Simulation summary

At the GW (G₀W₀@PBEsol) level, sinoite (disilicon dinitride oxide) (biaxially strained by +1.2% in the (001) plane) shows a computed smallest direct gap of 6.898 eV.